First-principles data

| crystal | case | method | remark | energy barrier to polarisation reversal, ΔEb [meV per formula unit] | relative energy of the reversed state (initial state = 0, dopants not redistributed) [meV per formula unit] | spontaneous polarization Ps (half the switched charge along c) [μC/cm2] |
|---|---|---|---|---|---|---|
| polar o-HfO2 with 6.25% of the cations replaced by Sc and 1.56% of the O sites left vacant as compensation | stress-free, one quasi-random Hf30Sc2O63 cell, uniform polarization reversal with oxygen crossing the cation planes, through Pbcm | r2SCAN+rVV10 | not checked against measurements | 166.3 | 1.8 | 67.5 |
| polar o-HfO2 with 18.8% of the cations replaced by Lu and 4.69% of the O sites left vacant as compensation | stress-free, one quasi-random Hf26Lu6O61 cell, uniform polarization reversal with the polar and spacer layers swapping roles | r2SCAN+rVV10 | not checked against measurements; the polar phase is strongly distorted; a more distorted form of the stress-free polar phase is lower | 68.1 | 66.0 | 34.5 |